When Ti2WAl [P4/mmm] is calculated with DFT-r2SCAN, the permittivity at 633 nm (ε1) is 8.2 and the permittivity at 633 nm (ε2) is 25.

When Sc<sub>5</sub>Mg<sub>2</sub>Rh<sub>2</sub>Pt [P4/mbm] is calculated with DFT-r2SCAN, the absorption of a small sphere in water (400 to 700 nm) is 21 μm²/μm³ and the absorption of a small sphere in water (700 to 1350 nm) is 5.3 μm²/μm³.